Simulation summary

We ran MACE-MPA-0 (machine-learned potential) on SnWO5 in C2 and found that its arithmetic mean of the Voigt and Reuss shear moduli is 65.42 GPa, its aggregate Young's modulus Y (VRH) is 166.0 GPa, its ν (Hill average) is 0.269, its longitudinal sound velocity vl (polycrystalline) is 5.321 km/s, its isotropic aggregate VS is 2.993 km/s and its elastic-constant Debye temperature TD is 428.0 K.

When Ag5Cd4 in I4/mmm is calculated with PET-OMAD-S (machine-learned potential), the arithmetic mean of the Voigt and Reuss shear moduli is 23.45 GPa, the aggregate Young's modulus Y (VRH) is 65.27 GPa, the ν (Hill average) is 0.391, the longitudinal sound velocity vl (polycrystalline) is 3.599 km/s, the isotropic aggregate VS is 1.520 km/s and the elastic-constant Debye temperature TD is 195.3 K.

When Au2Ge in Fm-3m is calculated with PET-OMat-S (machine-learned potential), the arithmetic mean of the Voigt and Reuss shear moduli is 26.53 GPa, the aggregate Young's modulus Y (VRH) is 72.67 GPa, the elastic modulus C11 is 125.3 GPa, the elastic modulus C12 is 76.57 GPa, the elastic modulus C44 is 28.07 GPa and the ν (Hill average) is 0.369.

When Ta5WRu6 in Immm is calculated with SevenNet-l3i5 (machine-learned potential), the arithmetic mean of the Voigt and Reuss shear moduli is 32.84 GPa, the aggregate Young's modulus Y (VRH) is 94.42 GPa, the ν (Hill average) is 0.438, the longitudinal sound velocity vl (polycrystalline) is 4.507 km/s, the isotropic aggregate VS is 1.501 km/s and the elastic-constant Debye temperature TD is 201.4 K.

We ran PET-OMat-S (machine-learned potential) on Pd3CoPtNi7 in Pmm2 and found that its arithmetic mean of the Voigt and Reuss shear moduli is 80.88 GPa, its aggregate Young's modulus Y (VRH) is 211.8 GPa, its ν (Hill average) is 0.309, its longitudinal sound velocity vl (polycrystalline) is 5.173 km/s, its isotropic aggregate VS is 2.719 km/s and its elastic-constant Debye temperature TD is 390.6 K.

When Ta3Cd2 in I4/mmm is calculated with MACE-MPA-0 (machine-learned potential) (remark: doubtful: it relaxed to a cell whose proportions differ from the given one's by over 8%), the arithmetic mean of the Voigt and Reuss shear moduli is 29.20 GPa, the aggregate Young's modulus Y (VRH) is 79.64 GPa, the elastic modulus C11 is 147.5 GPa, the elastic modulus C12 is 103.7 GPa, the elastic modulus C13 is 94.67 GPa and the elastic modulus C33 is 88.47 GPa.

We ran SevenNet-0 (machine-learned potential) on BaAl2HfO6 in P4/mmm and found that its arithmetic mean of the Voigt and Reuss shear moduli is 93.46 GPa, its aggregate Young's modulus Y (VRH) is 243.4 GPa, its elastic modulus C11 is 304.0 GPa, its elastic modulus C12 is 188.2 GPa, its elastic modulus C13 is 130.5 GPa and its elastic modulus C33 is 340.2 GPa.

We ran PET-OMAD-S (machine-learned potential) on Y3Rh2Pt in P4/mmm (lattice parameters set to Sc3Rh2Pt values) and found that its arithmetic mean of the Voigt and Reuss shear moduli is 45.24 GPa, its aggregate Young's modulus Y (VRH) is 127.5 GPa, its elastic modulus C11 is 260.1 GPa, its elastic modulus C12 is 217.3 GPa, its elastic modulus C13 is 220.3 GPa and its elastic modulus C33 is 257.0 GPa.

When KNaMnCl6 in P312 is calculated with MACE-MPA-0 (machine-learned potential), the arithmetic mean of the Voigt and Reuss shear moduli is 3.86 GPa, the aggregate Young's modulus Y (VRH) is 10.01 GPa, the elastic modulus C11 is 17.76 GPa, the elastic modulus C12 is 8.82 GPa, the elastic modulus C13 is 3.90 GPa and the elastic modulus C33 is 9.98 GPa.

When Mn2Mo2Cr3Ru in Pmmm is calculated with MACE-MPA-0 (machine-learned potential), the arithmetic mean of the Voigt and Reuss shear moduli is 93.79 GPa, the aggregate Young's modulus Y (VRH) is 242.7 GPa, the ν (Hill average) is 0.294, the longitudinal sound velocity vl (polycrystalline) is 6.105 km/s, the isotropic aggregate VS is 3.298 km/s and the elastic-constant Debye temperature TD is 460.8 K.

We ran MACE-MPA-0 (machine-learned potential) on NiTi2S4 in C2/m and found that its arithmetic mean of the Voigt and Reuss shear moduli is 51.13 GPa, its aggregate Young's modulus Y (VRH) is 129.4 GPa, its ν (Hill average) is 0.265, its longitudinal sound velocity vl (polycrystalline) is 6.213 km/s, its isotropic aggregate VS is 3.513 km/s and its elastic-constant Debye temperature TD is 459.9 K.

When Ca2Lu3ScO8 in Cm is calculated with MACE-MPA-0 (machine-learned potential), the arithmetic mean of the Voigt and Reuss shear moduli is 63.35 GPa, the aggregate Young's modulus Y (VRH) is 164.2 GPa, the ν (Hill average) is 0.296, the longitudinal sound velocity vl (polycrystalline) is 5.572 km/s, the isotropic aggregate VS is 2.998 km/s and the elastic-constant Debye temperature TD is 422.8 K.

We ran DFT (LDA) on AsInS2 in R3m (remark: doubtful: it relaxed to a cell whose proportions differ from the given one's by over 8%) and found that its arithmetic mean of the Voigt and Reuss shear moduli is 22.37 GPa, its aggregate Young's modulus Y (VRH) is 56.89 GPa, its elastic modulus C11 is 77.57 GPa, its elastic modulus C12 is 27.01 GPa and its elastic modulus C13 is 25.77 GPa.

We ran PET-OMat-S (machine-learned potential) on neptunium diboride in P6/mmm and found that its arithmetic mean of the Voigt and Reuss shear moduli is 231.9 GPa, its aggregate Young's modulus Y (VRH) is 501.2 GPa, its elastic modulus C11 is 450.0 GPa, its elastic modulus C12 is 3.23 GPa, its elastic modulus C13 is 114.0 GPa and its elastic modulus C33 is 442.5 GPa.

When LiLaS2 in R-3m is calculated with MACE-MPA-0+D3(BJ) (machine-learned potential), the arithmetic mean of the Voigt and Reuss shear moduli is 23.88 GPa, the aggregate Young's modulus Y (VRH) is 61.06 GPa, the elastic modulus C11 is 91.46 GPa, the elastic modulus C12 is 36.27 GPa, the elastic modulus C13 is 28.54 GPa and the elastic modulus C33 is 57.74 GPa.

When L21 TiRu2Ga is calculated with SevenNet-0 (machine-learned potential), the arithmetic mean of the Voigt and Reuss shear moduli is 55.56 GPa, the aggregate Young's modulus Y (VRH) is 152.6 GPa, the elastic modulus C11 is 263.8 GPa, the elastic modulus C12 is 169.5 GPa, the elastic modulus C44 is 62.03 GPa and the ν (Hill average) is 0.373.